compound; space group; case; functional; result
Sr2CuCoSi2; P-4m2; -; SevenNet-0 (machine-learned potential); lowest optical phonon frequency at Γ (imaginary shown as negative) 21.14 cm^-1
Ba2WO5; Pnma; +3% uniaxial strain along [001]; PBEsol; "lowest optical phonon frequency at Γ (imaginary shown as negative) 43.31 cm^-1; average high-frequency dielectric constant 4.615; zero-frequency electronic refractive index (directional average) 2.148"
B2AsN; P-4m2; under 2 GPa; PBEsol; lowest optical phonon frequency at Γ (imaginary shown as negative) 307.6 cm^-1
antiperovskite La3InO; Pm-3m; ε_[110] = +2.25%, uniaxial; SevenNet-l3i5 (machine-learned potential); lowest optical phonon frequency at Γ (imaginary shown as negative) 26.65 cm^-1
BaIn2O4; I4_1/amd; using the BaAu2O4 cell parameters; r2SCAN+D3(BJ)-ATM; "lowest optical phonon frequency at Γ (imaginary shown as negative) 88.17 cm^-1; average high-frequency dielectric constant 4.027; zero-frequency electronic refractive index (directional average) 2.007; linear birefringence (e-ray index minus o-ray index) 0.040"
Y5LaN6; C2/m; -; PBEsol; lowest optical phonon frequency at Γ (imaginary shown as negative) -106.5 cm^-1
VPt3; Pm-3m; -; PBEsol; lowest optical phonon frequency at Γ (imaginary shown as negative) 114.5 cm^-1
Ti2TaRe3; P3m1; -; PBEsol; "lowest optical phonon frequency at Γ (imaginary shown as negative) 130.4 cm^-1; ab-plane electron-phonon resistivity at 300 K 11.96 μΩ·cm; phonon-limited electrical resistivity ρ_c at 300 K 12.31 μΩ·cm; dimensionless electron–phonon coupling λ_el-ph 0.274; mean free path l_e of conduction electrons at 300 K 9.966 nm"
MgHfPd2; Fm-3m; ε_biax = +3% in the (111) plane; PET-OMat-S (machine-learned potential); lowest optical phonon frequency at Γ (imaginary shown as negative) 65.31 cm^-1
MnP-type tungsten monophosphide; -; ε_biax = +3% in the (001) plane; HSE06; lowest optical phonon frequency at Γ (imaginary shown as negative) 124.5 cm^-1
Nb4WMo; P-3m1; -; MACE-MPA-0 (machine-learned potential); lowest optical phonon frequency at Γ (imaginary shown as negative) 133.8 cm^-1
arsenic(III) fluoride; Cmcm; -; HSE06+D3; lowest optical phonon frequency at Γ (imaginary shown as negative) -303.3 cm^-1
ZrSnO4; Cmmm; under 2 GPa; PBEsol; lowest optical phonon frequency at Γ (imaginary shown as negative) 107.3 cm^-1
VPd2Pt; P4/mmm; -; PBEsol; lowest optical phonon frequency at Γ (imaginary shown as negative) 124.3 cm^-1
CV2; P-3m1; applied [0001]–[1-100] shear of +5.4%; LDA; lowest optical phonon frequency at Γ (imaginary shown as negative) 225.9 cm^-1
FeV; Pm-3m; -1% biaxial strain in the (001) plane; LDA; lowest optical phonon frequency at Γ (imaginary shown as negative) 193.7 cm^-1
Ta2ZnAl; Amm2; -; HSE06; lowest optical phonon frequency at Γ (imaginary shown as negative) 77.32 cm^-1
HfNH; F-43m; -; PBEsol; lowest optical phonon frequency at Γ (imaginary shown as negative) 382.4 cm^-1
ZrAgGa2; P4/mmm; ε_biax = +1.5% in the (001) plane; PET-OMAD-S (machine-learned potential); lowest optical phonon frequency at Γ (imaginary shown as negative) 90.97 cm^-1
CaCu; Cmcm; -; BEEF-vdW; lowest optical phonon frequency at Γ (imaginary shown as negative) 107.6 cm^-1
Sc2GaN3; P3m1; using the In2GaN3 cell parameters; r²SCAN; lowest optical phonon frequency at Γ (imaginary shown as negative) 101.5 cm^-1
Al3N2P; P31m; -; PET-OMat-S (machine-learned potential); "lowest optical phonon frequency at Γ (imaginary shown as negative) 168.5 cm^-1; lattice thermal conductivity at 300 K, averaged over x, y and z 31.55 W/mK; lattice thermal conductivity κ_⊥ (normal to c) at 300 K 30.33 W/mK; κ_ph ∥ c at 300 K 34.00 W/mK; directionally averaged lattice thermal conductivity at 300 K without isotope scattering 31.56 W/mK"
Ta8Hg; I4/mmm; -; PET-MAD-S 1.6 (machine-learned potential); lowest optical phonon frequency at Γ (imaginary shown as negative) 54.59 cm^-1
CsCu4P3; R-3m; -; HSE06; lowest optical phonon frequency at Γ (imaginary shown as negative) 50.24 cm^-1
LiAuP2; Cm; -; PBEsol; lowest optical phonon frequency at Γ (imaginary shown as negative) 92.45 cm^-1
Cd5Se3Te2; R3m; -; PBEsol; lowest optical phonon frequency at Γ (imaginary shown as negative) 20.83 cm^-1
Mn2FeSi; F-43m; on the lattice of Mn2FeGe; r²SCAN; lowest optical phonon frequency at Γ (imaginary shown as negative) 170.8 cm^-1
CdZn3Hg2S5Se; Cm; on the lattice of MgZn3Hg2S5Se; PBEsol; lowest optical phonon frequency at Γ (imaginary shown as negative) 13.76 cm^-1
BaCu4As2; R-3m; -; PET-OMat-S (machine-learned potential); lowest optical phonon frequency at Γ (imaginary shown as negative) 58.10 cm^-1
TeI3; Cm; -; r2SCAN+D3(BJ); lowest optical phonon frequency at Γ (imaginary shown as negative) 21.38 cm^-1
β-RbCuC2; -; -; LDA; lowest optical phonon frequency at Γ (imaginary shown as negative) 38.70 cm^-1
BeOsSn; I4mm; -; MACE-MPA-0 (machine-learned potential); lowest optical phonon frequency at Γ (imaginary shown as negative) 118.3 cm^-1